formula  space group  method  SOC-induced valence-band spin splitting [meV]  conduction-band spin splitting Δ_c [meV]
YTa₇O₁₉  P6̄c2, No. 188  r2SCAN with spin–orbit coupling  0.00  110